{"compound": "gaseous OsMe2⁻", "system": "quartet, anion of: dimethylosmium", "method": "ωB97X-D3(BJ)", "distance from central Os to ligand C [Å]": 2.159, "carbon–osmium–carbon angle [deg]": 178}